DFT results

ordered Si0.5Ge0.5 (space group P6_3mc); r²SCAN; Hill shear modulus: 63.36 GPa; Young's modulus E in the Hill approximation: 151.9 GPa; C11: 175.7 GPa; C12: 45.41 GPa; C13: 29.36 GPa
Li3Sn (space group Fm-3m); PET-OMat-S (machine-learned potential); Hill shear modulus: 19.72 GPa; Young's modulus E in the Hill approximation: 48.12 GPa; C11: 39.14 GPa; C12: 23.43 GPa; C44: 35.86 GPa; Poisson's ratio from the Hill-averaged bulk and shear moduli: 0.220